Simulation summary

We ran r²SCAN ΔSCF on an O atom (neighbours Ga at 1.80 Å (which has 4 O), Ga at 1.94 Å (5 O), Zn at 1.99 Å (3 O); 3.05 Å from the defect) at interstitial H (charge -1; as H on metal; nearest metals Zn at 1.7 Å, Zn at 1.8 Å, Zn at 3.5 Å, Ga at 3.6 Å and In at 3.7 Å) in amorphous InGaZnO4 of low density (5.24 g/cm³) (remark: not checked against measurements; a learned potential made the glass; usually not the lowest form at this charge; includes a lasting rearrangement of the glass; without the cell's charged background, about 0.2 eV higher per unit of positive charge) and found that its O 1s core-level shift (CLS) from the mean O binding energy in the pristine film is -0.26 eV.